r2SCAN run on orthorhombic Mo3W3Ir4Ni2 (Imm2) finished: mean distance from W to its 12 nearest neighbours = 2.728 Å
r2SCAN+rVV10 run on tetragonal Co8Pt (I4/mmm), neutral H interstitial defect, 27-atom cell, Pt-rich (remark: doubtful: it includes the strain energy of another functional's geometry) finished: formation energy = 0.37 eV
OFR2 run on MgLa2Cu3Zn4 (P-4m2), neutral Cu-on-Zn antisite (site 3 of 3), 30-atom cell (remark: doubtful: the cells may differ in a second way, such as a distortion that only some of them made, so their differences needn't come from the stated change) finished: density of states within about 0.4 eV of the Fermi level = 0.694 states/eV per atom
HSE06 run on hexagonal Hf4GaGeC2 (P-6m2), Y replacing Hf (site 2 of 2), 1 in 16 (remark: doubtful: it includes the strain energy of another functional's geometry) finished: substitution energy = 0.75 eV
PBEsol run on rhombohedral HfTa2NbC4 (R3m), (11-20) face, 6.3 Å film finished: density of states within about 0.2 eV of the Fermi level = 0.406 states/eV per atom
r2SCAN run on GaAlNP (P3m1) (remark: doubtful: it includes the strain energy of another functional's geometry) finished: formation energy = -0.49 eV/atom
LDA run on Cu2CdSiS2Se2 (Fmm2) finished: theoretical widest gap near the Fermi level = 0.563 eV, theoretical gap between filled and empty levels = 0.563 eV
vdW-DF-cx run on trigonal La2PbI2 (P-3m1), Y replacing La, 1 in 14 finished: theoretical gap between filled and empty levels = 0.181 eV
r2SCAN+SOC run on Sc6In2N (Fm-3m), (111) surface, 15.4 Å film (remark: doubtful: it includes the strain energy of another functional's geometry) finished: surface energy = 1.28 J/m2
MS-PBEl run on monoclinic HfPtS3Se (Pm), two-dimensional crystal, 2 layers (remark: doubtful) finished: ionization energy = 6.15 eV
PET-OMAD-S (machine-learned potential) run on Sr2PdAg (P4/mmm) finished: shear modulus (Hill average) = 19.27 GPa, Young's modulus (Hill average) = 49.64 GPa, elastic constant C11 = 65.46 GPa, elastic constant C12 = 26.43 GPa, elastic constant C13 = 26.02 GPa, elastic constant C33 = 63.63 GPa
r2SCAN run on tetragonal CaPd2Ag4 (I4/mmm) finished: density of states within about 0.4 eV of the Fermi level = 0.310 states/eV per atom
HSE06 run on Cs2Cd2OSe2 (C2/m), (010) surface, 8.7 Å film finished: mean distance to the nearest neighbour = 2.472 Å, distance between the film's outermost nuclei = 6.807 Å, shortest distance between two atoms = 2.039 Å
MACE-MPA-0 (machine-learned potential) run on tetragonal Y2Cu7Al (P-4m2), Li replacing Cu (site 2 of 5), 1 in 28 finished: substitution energy = 0.06 eV
r2SCAN run on tetragonal Y5ScCu4 (P4/mmm), (110) face, 7.3 Å film finished: theoretical band gap = 0.00 eV
r2SCAN run on monoclinic Ta10W (C2/m), (100) face, 17.5 Å film finished: surface energy = 2.90 J/m2
PBEsol run on rhombohedral LaAlO3, H replacing O, 1 in 24 finished: theoretical widest gap near the Fermi level = 3.651 eV, theoretical gap between filled and empty levels = 0.000 eV; vs experiment: undoped LaAlO3 (perovskite, R-3c): band gap 5.6 eV
SOGGA run on Pd7Ni5 (C2/m), (100) surface, 5.4 Å film finished: work function = 4.96 eV
WC run on tetragonal Sc3RuAg2 (P4/mmm), neutral vacant Ru site, 24-atom cell finished: density of states within about 0.4 eV of the Fermi level = 0.845 states/eV per atom
r2SCAN run on rhombohedral Sc2Co3Pt (R-3m), neutral vacant Sc site, 24-atom cell, from the pure elements (remark: doubtful) finished: formation energy = 2.95 eV
MS1 run on hexagonal HfIr3B4 (P6_3/m), neutral B antisite on the Ir site, 32-atom cell, from the pure elements (remark: doubtful: it includes the strain energy of another functional's geometry) finished: formation energy = 2.85 eV
HSE06 run on Sr6As2PAt3 (C2/m) finished: mean electron effective mass = 0.19 m_e
PBEsol+D3(BJ) run on monoclinic Cd6SSe4Te (Cm), neutral vacant Cd site (site 5 of 6), 36-atom cell, from the pure elements (remark: doubtful: it includes the strain energy of another functional's geometry) finished: formation energy = 3.27 eV
HSE06 run on LaRhGa3 (I4mm), neutral Rh-on-Ga antisite (5-fold site), 25-atom cell, from the pure elements (remark: doubtful: it includes the strain energy of another functional's geometry) finished: formation energy = -0.19 eV
r2SCAN run on triclinic La3Au8Al3 (P-1), neutral vacant Al site (5-fold site), 28-atom cell, from the pure elements finished: formation energy = 1.67 eV
HSEsol run on orthorhombic LiRuO3 (Pnma) finished: density of states within about 0.4 eV of the Fermi level = 0.397 states/eV per atom
PBEsol run on orthorhombic GaAl5PAs5 (Pmm2), neutral Al antisite on the As site (site 2 of 5), 24-atom cell finished: theoretical widest gap near the Fermi level = 0.203 eV, theoretical gap between filled and empty levels = 0.000 eV
MACE-MPA-0 (machine-learned potential) run on orthorhombic InAlPAs (I2_12_12_1), Sn replacing Al, 1 in 8 finished: substitution energy = 1.31 eV
PBEsol run on Pb3Zr2TiO9 (Amm2), neutral Zr vacancy, 30-atom cell, from the pure elements finished: formation energy = 13.26 eV
r2SCAN run on rhombohedral In7P6As (R3m), Pb replacing In (site 2 of 7), 1 in 21 (remark: doubtful) finished: substitution energy = 1.59 eV
HISS run on A15 Mo3Pt (Pm-3n) finished: density of states within about 0.4 eV of the Fermi level = 0.785 states/eV per atom
r2SCAN+D3(BJ)-ATM run on tetragonal Cs2SnCl2At2 (I4/mmm) finished: mean electron effective mass = 0.28 m_e